DFT results

compound  system  functional  remark  result
clean amorphous InGaZnO₄ surface  F atom (bonded to B, and to Zn of the surface) of intact adsorbed BF3, θ = 0.86 nm⁻²  r²SCAN ΔSCF on r²SCAN+rVV10 geometries  its lab check passed, but had no case like this; one small patch, and a learned potential made the glass  F 1s BE (vs. E_vac of the adsorbate-free surface, one-point calibration to experiment) 691.74 eV
formation of adsorbed carbon and boron atoms from BC adsorbed on Ir(211)  -  harmonic transition-state theory on RPBE//rev-vdW-DF2  -  200 °C forward rate constant, log10(k/s⁻¹) 5.5; 300 °C forward rate constant, log10(k/s⁻¹) 6.8; 400 °C forward rate constant, log10(k/s⁻¹) 7.7; log10 of the reverse rate constant in s⁻¹ at 300 °C, per site at unit coverages 4.0
amorphous phase of In-Ga-Zn-O with 1:3:2 cation stoichiometry  O atom (bonded to 1 In, 1 Ga and 1 Zn at 1.87 to 2.07 Å), defect-free quenched configuration #2  HSE06 on r²SCAN geometries  such values missed their lab check; a learned potential made the glass  ¹⁷O quadrupolar coupling constant C_Q 3.02 MHz
gas-phase dissociation GaH(NEtMe)⁻ → GaH + NEtMe⁻  -  ωB97M-V//ωB97X-D3(BJ)  not checked against measurements  energy of dissociation at 0 K 2.31 eV
fcc Cu(111) / ~10 Å melt-quenched Ti₃SiN₄ / fcc Cu(111) junction  mean of 3 small samples, listed from the bottom up, close-packed rows parallel, the two leads aligned  r²SCAN + Landauer transport  this method missed its lab check on sharp joins of pure metals; a learned potential made the glass  AR 5.39 fΩ m²
mono-H-terminated Si(100)-(2×1) (one H bonded to each dimer atom) following adsorption of 1.7 HF per nm²  surface unit cell of 1.18 nm²  rev-vdW-DF2//r²SCAN+rVV10  a rebuilt layer, which a real surface needn't reach; r2SCAN+rVV10 missed its lab check on level shifts  vacuum level shift relative to the unmodified surface, referenced to the electrostatic potential deep in the slab 0.21 eV
amorphous Si3N4 with 4.3 NH2 and 4.3 NH per nm²  thiophene adsorbed, 1.16 nm² cell  transition-state theory on r²SCAN+rVV10  not checked against measurements; one patch of a glass that a learned potential made; the slab has a lower form  activation energy for molecular desorption from the Arrhenius equation at 250 °C 0.44 eV; base-10 logarithm of the Arrhenius A factor for non-dissociative desorption in s⁻¹ at 250 °C 15.7; log10 of the molecular desorption rate constant in s⁻¹ at 150 °C 10.4; log10 of the molecular desorption rate constant in s⁻¹ at 250 °C 11.4; log10 of the molecular desorption rate constant in s⁻¹ at 350 °C 12.1; log10 of the molecular desorption rate constant in s⁻¹ at 450 °C 12.5
gaseous ZrF(NMe2)  name: (dimethylamido)fluorozirconium  ωB97X-D3(BJ)  a ground state's spin is unsure  net atomic charge of zirconium in the Hirshfeld scheme 0.46 e; net atomic charge of fluorine in the Hirshfeld scheme -0.31 e; dimethylamido ligand charge (Hirshfeld) -0.15 e; Hirshfeld spin density on Zr 1.90; Hirshfeld spin density on F 0.02; dimethylamido ligand spin population from Hirshfeld analysis 0.08
amorphous phase of In-Ga-Zn-O with 1:3:6 cation stoichiometry  O atom (bonded to 1 Ga and 2 Zn; 3.12 Å from the defect) at an O vacancy (charge 0; the missing O was bonded to 2 Ga and 2 Zn; nearest metals Ga at 1.4 Å, Ga at 1.6 Å, Zn at 2.1 Å, Zn at 2.5 Å and Zn at 3.3 Å)  LAK on r²SCAN geometries  such values missed their lab check; a learned potential made the glass  ¹⁷O quadrupolar coupling constant C_Q 5.18 MHz
oxygen atom at a regular site near the amorphous Al₂O₃/amorphous In₃GaZn₂O₈ interface  3.9 Å into the amorphous In3GaZn2O8 from interface 1, total charge +1, reaction: O-H → H on another O, sought towards the channel's middle  HISS  one path at one site in one model; may include a change elsewhere in the stack; the products have a lower arrangement; not checked against measurements  reaction energy 0.19 eV
solid C6H18Ge2S (SMILES [CH3][Ge]([CH3])([CH3])[S][Ge]([CH3])([CH3])[CH3])  molecular crystal, SG C2/c, 2 f.u./primitive cell, hypothetical packing modeled on the Si analog  r²SCAN-D4//rev-vdW-DF2  the same calculation in rev-vdW-DF2 missed its lab check on differences between like compounds  electronic sublimation energy (no vibrational corrections) 72.0 kJ/mol; Δ_subH at 298 K 67.3 kJ/mol; change in D4 dispersion energy on sublimation (static, gas minus crystal) 48.5 kJ/mol
wz-Ga₀.₇₅Sc₀.₂₅N with a cation-site Al concentration of 25%  zero stress, single Ga₂₄Sc₁₂Al₁₂N₄₈ SQS, lowest-energy unconstrained switching path found, 48 f.u. reversed  DFT-LDA  not checked against measurements  polarization switching barrier 83.7 meV per formula unit